Within PBEsol+D3(BJ), tetragonal ordered CdS$_{0.2}$Se$_{0.8}$ [I-4, no. 82] (remark: doubtful: it includes the strain energy of another functional's geometry) is found to have a formation energy of -0.5 eV atom⁻¹.

rhombohedral PSeCl [R3m, no. 160] was studied in rev-vdW-DF2 (remark: without LO-TO splitting), where its ω$_{max}$(Γ) equals 385 cm^-1.

Within hybrid DFT (HSE06), orthorhombic PbHf$_3$O$_8$ [Immm, no. 71] (remark: doubtful: the cell and its end members may not have kept one structure) is found to have an energy relative to the composition-weighted average of PbO$_2$ and HfO$_2$ in their P42/mnm forms of 20.52 meV per atom.

Within r²SCAN+D3(BJ), tetragonal ordered Ta$_{0.5}$Nb$_{1.5}$Se [P4mm, no. 99] (+3% biaxial strain in the (001) plane, other dimensions held) is found to have a mean nearest-neighbour (NN) spacing of 2.726 Å, a minimum first-shell distance around Se of 2.700 Å and a d$_{max}$ from Se to its first coordination shell of 2.774 Å.

monoclinic Ga$_3$In$_2$AgS$_4$Se$_4$ [P2, no. 3] was studied in BLYP, where its energy relative to the composition-weighted average of AgIn$_5$S$_4$Se$_4$ and AgGa$_5$S$_4$Se$_4$ in their P-42m forms equals 9.101 meV per atom.

orthorhombic SnIn$_3$AgAu [Pmm2, no. 25] was studied in WC, where its mean density of states in a window of roughly ±0.2 eV centred on E$_F$ equals 0.371 states/eV per atom.

InLuZn [P-62m] was studied in DFT (r2SCAN), where its formation energy equals -0.5 eV atom⁻¹.

Within DFT-PBEsol, cubic Cs$_2$SiH$_6$ [Fm-3m, no. 225] is found to have a mean atomic volume of 16 Å3/atom.